Computed values

When SrPbHf2O6 [Cm] is calculated with SevenNet-l3i5 (machine-learned potential), the shear modulus (Hill average) is 48.13 GPa, the Young's modulus (Hill average) is 124.6 GPa, the highest zone-centre vibration of the computed cell is 691.4 cm⁻¹, the energy of mixing from PbHfO3 and SrHfO3 in the Ima2 structure is 9.251 meV/atom, the Poisson's ratio (Hill average) is 0.295 and the longitudinal speed of sound in a polycrystal is 4.549 km/s.
When Sr6Y3CdAg5 [C2/m] (far pair) is calculated with GGA-PBEsol, the density of states within about 0.4 eV of the Fermi level is 0.941 states/eV per atom and the interaction energy of the pair (negative for attraction) is -0.015 eV.
We ran TM on a thin (10-10)-oriented layer of AlK$_2$F$_6$ (film thickness ~10 Å, plane indexed on the ordered lattice, Na replacing the outermost K atoms) and found that its work function is 8.38 eV.
We ran GGA-PBEsol on TaHfSi$_2$C$_4$ [P3m1] and found that its volume is 12.5 Å³/atom.